Simulation summary

| formula | space group | method | result |
|---|---|---|---|
| MgGa$_4$O$_7$ | #15 | r2SCAN shifted to the HSE06 gap | refractive index in the long-wavelength limit 1.74; ε$_{inf}$ 3.02; index of refraction at 589 nm 1.76; birefringence in the long-wavelength limit 0.040; 589 nm birefringence 0.042; Abbe coefficient 42 |
| Ag$_2$BiAlS$_4$ | #31 | r2SCAN | mean Ag Bader volume 22.1 Å3; mean Bi Bader volume 26.1 Å3; mean Al Bader volume 5.3 Å3; mean S Bader volume 28.9 Å3 |
| Sc$_5$Pt$_4$Zn | #123 | r2SCAN | bulk modulus K 132 GPa |
| LaIrSnH$_2$ | #194 | r2SCAN | cell volume per atom 15.8 A^3/atom |
| Y$_3$Cu$_5$Al$_6$ | #59 | r2SCAN | number of electrons in occupied 4d states per Y atom 2.3; E$_F$-referenced center of mass of the occupied Y 4d partial DOS -2.42 eV; number of electrons in occupied 3d states per Cu atom 9.7; E$_F$-referenced center of mass of the occupied Cu 3d partial DOS -3.62 eV; number of electrons in occupied 3p states per Al atom 2.5; E$_F$-referenced center of mass of the occupied Al 3p partial DOS -3.05 eV |
| Y$_6$CSe$_2$S$_3$ | #12 | r2SCAN | visible light transmission (VLT) through a 10 nm film 75 %; width of the hyperbolic region 0.13 eV; average interband dielectric loss factor ε″ over the 800–2500 nm band 21 |
| FrRb2Ag3As2 | R-3m | r2SCAN+rVV10 | number of electrons in occupied 4p states per Rb atom 6.0; centroid of the occupied Rb 4p PDOS (E$_{VBM}$ = 0) -11.61 eV; number of electrons in occupied 4d states per Ag atom 9.8; centroid of the occupied Ag 4d PDOS (E$_{VBM}$ = 0) -3.87 eV; number of electrons in occupied 4s states per As atom 1.8; centroid of the occupied As 4s PDOS (E$_{VBM}$ = 0) -9.65 eV |
| BaRhZn$_2$ | #63 | r2SCAN | absorption cross section per unit volume of a small sphere in water from 400 to 700 nm 21 μm²/μm³; absorption cross section per unit volume of a small sphere in water from 700 to 1350 nm 6.5 μm²/μm³ |